Calculated properties

| formula | case | functional | remark | common logarithm of the net per-site reaction rate in s⁻¹ at 150 °C, competition from other reactions ignored | common logarithm of the net per-site reaction rate in s⁻¹ at 250 °C, competition from other reactions ignored | common logarithm of the net per-site reaction rate in s⁻¹ at 350 °C, competition from other reactions ignored |
|---|---|---|---|---|---|---|
| a-SiO<sub>2</sub> with a surface OH coverage of 4.1 per nm² | reaction O-H* + Hf(NEtMe)4 → O-Hf(NEtMe)3* + HNEtMe (Hf(NEtMe)4 = tetrakis(ethylmethylamido)hafnium) at a full inhibitor layer of bis(dimethylamino)dimethylsilane (bound by SiMe2(NMe2)2 + H* → SiC4H12N* + C2H7N; 2.1 per nm²), less one molecule per cell,, in-plane cell area 1.45 nm², pressure of the gas 10 Pa | transition-state theory on r²SCAN+rVV10 | not checked against measurements; one patch of a glass that a learned potential made; the reference layer relaxed to a lower form; the slab has a lower form; with estimated vibrations | 3.5 | 2.3 | 1.4 |